Calculated properties

scalar-relativistic CCSD(T) predicts that the Ag–Hf pair (neutral atoms, isolated) (lowest electronic state found, relative to the separate atoms) (remark: not checked against measurements; lacks spin-orbit coupling, which matters here) has an interaction energy at a separation of 1.8 Å of 6.122 eV, an interaction energy at a separation of 2 Å of 1.838 eV, an interaction energy at a separation of 2.2 Å of -0.135 eV and an interaction energy at a separation of 2.4 Å of -1.017 eV.
r2SCAN-D4//ωB97X-D3(BJ) gives dissociative electron capture by gaseous BF$_{3}$(NH$_{3}$) to form atomic fluorine and BF$_{2}$(NH$_{3}$)⁻ (a loose cluster of fragments) (remark: not checked against measurements) an E$_{th}$ (thermochemical, 0 K) of 6.81 eV.
HSE predicts that Ca5Pb3 (P63/mcm) (r2SCAN structure) has a mean Fermi velocity v$_{F}$ of 3.23 ×10⁵ m/s.
r²SCAN predicts that a Zn atom (bonded to 4 O; 2.89 Å from the defect) at an O vacancy (charge 0; the missing O was bonded to 2 In and 1 Zn; nearest metals In at 1.8 Å, In at 1.8 Å, Zn at 2.9 Å, Zn at 3.4 Å and Ga at 3.6 Å) in amorphous InGaZnO$_{4}$ (remark: such values missed their lab check; a learned potential made the glass) has a ⁶⁷Zn quadrupole coupling constant (C_Q) of -18.3 MHz and an asymmetry parameter of the nuclear quadrupole interaction of 0.42.
r2SCAN+rVV10 predicts that halite-type ZnO with cadmium replacing 41.7% of the host cations (stress-free, one quasi-random Zn28Cd20O48 cell) has a mean Zn charge state from Bader partitioning, positive for electron loss of 1.31 e, a mean Cd charge state from Bader partitioning, positive for electron loss of 1.26 e and a mean O charge state from Bader partitioning, positive for electron loss of -1.29 e.
rev-vdW-DF2 predicts that the band of the rock of NH2 bonded to Si (the higher in wavenumber of 2 such; one mode per cell) at the reacting site after the step N-H* + SiMe3(NMe2) → N-SiMe2(NMe2)* + CH4 on NH$_{2}$/NH-terminated β-Si$_{3}$N$_{4}$(0001) (6.0 NH$_{2}$ nm⁻², 6.0 NH nm⁻²) (1.5 nm² cell) (remark: not checked against measurements; the product may have lower forms) has an absolute IR intensity A per cell (E-field perpendicular to the surface) of 11 km/mol.
RPBE//r2SCAN+rVV10 predicts that the reaction In* + ZrCl4(g) → [1 Zr in In's place, with 1 Cl adsorbed]* + InCl3(g) at a top In atom (originally bonded to 5 O) on bare (111) facet of bixbyite-structured In$_{2}$O$_{3}$ (1.78 nm² cell) (remark: not checked against measurements) has a reaction energy for the conversion step of -1.64 eV.
PBEsol ΔSCF on r2SCAN+rVV10 geometries gives a surface Ti atom (bonded to 5 N, and to C of the adsorbate; level with the adsorbate-free surface's top heavy atom) beside intact adsorbed 1,3-dimethylimidazol-2-ylidene on clean (100) surface of TiN (coverage 0.86 per nm²) (remark: its lab check passed, but had no case like this; its calibration, in a metal, may not carry over; the hole is probably overscreened in this small cell) a binding energy of the Ti 2p3/2 photoemission line (zero at the Fermi level, calibrated using one measured line) of 454.88 eV.
scalar-relativistic PBE0 gives the As–Hg pair (neutral atoms, isolated) (lowest electronic state found, spin-unrestricted) (remark: unlike r2SCAN's) a N↑ − N↓ at 0.35 Å separation of 3 and a N↑ − N↓ at 2.2 Å separation of 1.
r2SCAN+rVV10 predicts that the reaction Ru(C6H6)(chd) → Ru(C6H6)* + chd (Ru(C6H6)(chd) = (benzene)(1,3-cyclohexadiene)ruthenium) on amorphous TiO2 with 4.1 OH per nm² (1.46 nm² cell) (remark: its electronic state is in doubt; one patch of a glass that a learned potential made) has a q$_{B}$(reacting O, TS) from Bader charge analysis of -1.19 e and a q$_{B}$(reacting Ru, TS) from Bader charge analysis of 0.81 e.
LAK on r2SCAN geometries gives an O atom (bonded to 1 Ga and 3 Zn at 1.97 to 2.11 Å) in amorphous In-Ga-Zn oxide (In:Ga:Zn = 4:2:3) (defect-free, quenched sample 5) (remark: such values missed their lab check; a learned potential made the glass) a ¹⁷O QCC (C_Q) of 4.08 MHz.
r2SCAN+rVV10 predicts that a free-standing ZrO$_{2}$ slab (parent phase: polar orthorhombic Pca21, orientation: (111), cation layers: 5) (polar axis c, with 4 H2O taken up on each face per 46 Å² cell) (remark: not checked against measurements) has a projection of the mid-slab polar displacement onto its bulk direction, normalized by the bulk magnitude of 71 %, a magnitude of the cation off-centring relative to the anions, parallel to the surface, at the centre of the film of 0.209 Å and a mid-film polar displacement δ$_{z}$ (cations relative to anions, z toward the positive face) of 0.063 Å.
HSE06 on r2SCAN+rVV10 geometries gives a freestanding (101)-oriented monoclinic HfO$_{2}$ (P21/c) thin film with a thickness of 5 cation layers (bare) (remark: not checked against measurements; the k-mesh can miss a band edge) an electron affinity (EA) from the bulk conduction band minimum, higher-vacuum-level face of 2.47 eV and a bulk-based EA of the surface with the lower E$_{vac}$ of 1.71 eV.
HSE gives Ge on Al's site next to a vacancy of O in alpha-Al2O3 (R-3c) (charge -2, spin 1/2, about C1 symmetry, nucleus: O with 3 Al at 1.76 to 1.83 Å, 2.64 Å from the atom with the most spin) a p-orbital spin population in the atom's PAW sphere of 0.037 electrons.
HSE06 on r2SCAN geometries gives hexagonal ZnO (P63mc) with La substituting for 6.25% of the Zn atoms (2.6×10²¹ cm⁻³) (periodic array of neutral dopants, at the undoped r2SCAN lattice, no spin-orbit coupling) (remark: not checked against measurements) a M$_{rms}$·V$_{cell}$ for dopant scattering of electrons (q = 0.60 Å⁻¹, states 1.05 eV from E$_{c}$) of 75 eV Å³.
r2SCAN with semicore states gives a Zn atom (bonded to 4 O at 1.90 to 2.07 Å) in amorphous In-Ga-Zn oxide (In:Ga:Zn = 1:3:6) (defect-free, quenched sample 3) (remark: such values missed their lab check; a learned potential made the glass) a ⁶⁷Zn quadrupole coupling constant (C_Q) of 21.9 MHz.
r2SCAN+rVV10 gives m-phase ZrO$_{2}$ (P21/c) containing gadolinium at 12.5% and niobium at 12.5% of all cations (stress-free, one quasi-random Zr24Gd4Nb4O64 cell) a mean Gd charge state from Bader partitioning, positive for electron loss of 2.19 e, a mean Zr charge state from Bader partitioning, positive for electron loss of 2.68 e, a mean Nb charge state from Bader partitioning, positive for electron loss of 2.87 e and a mean O charge state from Bader partitioning, positive for electron loss of -1.32 e.
ωB97X-D3(BJ) gives the reactant complex of the gas-phase oxygen transfer MoCl4 + N2O → MoOCl4 + N2 (triplet) a S$_{rel}$ (298 K, 1 bar, separated reactants as zero) of -126.1 J/(mol K), a sum of Hirshfeld atomic charges Σq over the fragment from reactant 1 of -0.12 e and a fragment spin population of reactant 1 of 1.99.
RPBE ΔSCF on r2SCAN+rVV10 geometries gives a surface Ru atom (bonded to 2 H and 9 Ru, and to Si of the adsorbate; 1.1 Å below the adsorbate-free surface's top heavy atom) beside reacted SiH3(NiPr2) (split into C6H14NSi (on O and Ru) and 3 × H (on Ru)) on Ru(0001), with a quarter layer of O in hcp hollows (2×2) (coverage 0.99 per nm²) (remark: its lab check passed, but had no case like this; other products may be lower) a binding energy of the Ru 3d5/2 photoemission line (zero at the Fermi level, calibrated using one measured line) of 279.73 eV and a Ru 3d5/2 relative binding energy (substrate line set to zero) of -0.27 eV.
r²SCAN predicts that a copper-for-scandium substitution (CuSc) in scandium trialuminide (Al$_{3}$Sc) (Pm$\bar{3}$m) (remark: not checked against measurements) has a heat of solution of copper (references: bulk Cu and bulk Sc) of 2.76 eV.
HSE06 (relaxed in HSE06) predicts that an O vacancy holding two H in amorphous In-Ga oxide (In:Ga = 1:1) (remark: a learned potential made the glass; not checked against measurements) has a site-to-site variation (standard deviation) of the reaction energy per H, vacancy (q = 0) filled from H$_{2}$ gas to give the filled vacancy (q = 0), Fermi level at CBM of 0.20 eV and a site-to-site variation (standard deviation) of the reaction energy per H, vacancy (q = +2) filled from H$_{2}$ gas to give the filled vacancy (q = 0), Fermi level at CBM of 0.41 eV.
r2SCAN+rVV10 predicts that Mo(110), with half a layer of O in threefold hollows (2×1) has an ε$_{d}$ (surface-layer Mo, E$_{F}$ = 0) of -0.33 eV.
RPBE//rev-vdW-DF2 gives the reaction SiHI$_{2}$(a) → SiI$_{2}$(a) + H(a) on RhSi(011) in the MnP structure with Si termination (axes b < a < c) (remark: not checked against measurements) a ΔE of reaction with adsorbates at infinite separation of -0.15 eV.
RPBE ΔSCF on r2SCAN+rVV10 geometries predicts that a Cl atom (bonded to Si; one of 2 alike) of gaseous dichlorodimethylsilane (SiMe2Cl2) (isolated molecule) has a Cl 2p3/2 CEBE (vs. vacuum, calibrated to one measured line) of 205.74 eV and a Cl 2p3/2 binding energy shift relative to Cl bonded to H in gas-phase HCl of -1.65 eV.